Computed values

| crystal | case | functional | remark | change in adsorbate binding energy from the clean surface (positive = weakened, negative = strengthened) [eV] |
|---|---|---|---|---|
| Ru(C6H6)(chd) adsorbed on Ru(10-15) precovered with 11.8 H per nm² | 1.69 nm² cell, chd: 1,3-cyclohexadiene | rev-vdW-DF2 | this method missed its lab check on clean surfaces; an adsorbed state may be short-lived | 1.44 |
| H2 on F-precovered Mo(110) (10.7 F/nm²) | in-plane cell area 1.12 nm² | optB88-vdW//rev-vdW-DF2 | the same calculation in rev-vdW-DF2 missed its lab check on clean surfaces; an adsorbed state may be short-lived; it may split as it lands; the layer has a lower arrangement that the search missed | 0.12 |
| H2 adsorbed on the Rh(111) surface precovered with 9.9 × 10^14 CO/cm² | in-plane cell area 1.01 nm² | rev-vdW-DF2 | this method missed its lab check on clean surfaces; it may split as it lands | 0.32 |